We ran rev-vdW-DF2 on AlH₃Cl adsorbed on the W(110) surface and found that its minimum adsorbate–surface Al–W distance is 2.71 Å, its minimum adsorbate–surface H–W distance is 1.81 Å, its Al–Cl bond distance in the adsorbate is 2.11 Å and its longest intra-adsorbate Al-H bond length is 1.84 Å.